HfZrTiN3 (C2/c) by MACE-MPA-0 (machine-learned potential) → bulk elastic modulus 260 GPa
r-BN (R3m) by GFN1-xTB (tight binding) → bulk elastic modulus 126 GPa; vs experiment: bulk modulus = 33.4 GPa (rhombohedral, energy-dispersive XRD)
YGa2AlN4 (P-42m) by GGA-PBEsol → bulk elastic modulus 163 GPa
Pt (Fm-3m) by GGA-PBE → bulk elastic modulus 250 GPa; vs experiment: bulk modulus = 279 GPa
ZrTi2VS8 (P2/m) by SevenNet-0 (machine-learned potential) → bulk elastic modulus 52 GPa
hafnium diselenide (P-3m1), in the HfS2 lattice by rev-vdW-DF2 → bulk elastic modulus 76 GPa
La4BiSb (Cmcm) by SevenNet-l3i5 (machine-learned potential) → bulk elastic modulus 51 GPa
Ge5SnN8 (I-4) by GGA-PBEsol → bulk elastic modulus 169 GPa